HSE06+SOC run on Al0.75Ga0.25As0.3125Sb0.6875/AlGaSb (25% Al) heterojunction on GaSb(001) finished: band offset CBM(second layer) − CBM(first layer) = -0.073 eV, band offset VBM(first layer) − VBM(second layer) = -0.309 eV, calculated Eg(first layer) = 1.261 eV, calculated Eg(second layer) = 0.880 eV
r2SCAN with HSE06 band edges run on crystalline Ta3Al on amorphous ZrO2 with 7 O/nm² between them (remark: a learned potential made the glass; doubtful) finished: EF − Ev at the interface = 4.032 eV
DFT-r2SCAN run on ReB2/GaN (0001) Schottky contact finished: interface energy = 2.87 J/m2
HSE06+SOC run on CdTe/ZnCdTe (25% Zn) heterojunction on CdTe(110) finished: band offset CBM(second layer) − CBM(first layer) = 0.006 eV, band offset VBM(first layer) − VBM(second layer) = -0.044 eV, calculated Eg(first layer) = 1.266 eV, calculated Eg(second layer) = 1.229 eV